Computed values

1. AgCuNiSn [R-3m], (10-10) slab, thickness t = 3.8 Å: HSE06 density of states within about 0.2 eV of the Fermi level 0.314 states/eV per atom
2. Sn2Pt2SSe7 [Cm]: rVV10 (remark: without LO-TO splitting) top optical phonon 256 cm⁻¹